{"compound": "rhombohedral germanium monotelluride", "system": "point defect Rh_Ge", "method": "DD-RSH-CAM", "remark": "this charge state isn't settled", "nearest-neighbour Rh–Te distance, charge state +1 [Å]": 2.67, "off-center distance of the Rh dopant, charge state +1 [Å]": 0.28, "nearest-neighbour Rh–Te distance, charge state 0 [Å]": 2.66, "off-center distance of the Rh dopant, charge state 0 [Å]": 0.19, "nearest-neighbour Rh–Ge distance, charge state -2 [Å]": 2.45, "off-center distance of the Rh dopant, charge state -2 [Å]": 2.73}